Q: What does PBEsol ΔSCF on r2SCAN geometries give for a Na atom occupying a Ca lattice site in fluorite calcium fluoride (charge -1, atom: Ca with 8 F at 2.30 to 2.38 Å, 3.8 Å from the defect) (remark: such values missed their lab check, which had only other elements)?
A: The binding-energy shift of the Ca 2p photoemission peak from its position in the defect-free material is -0.54 eV.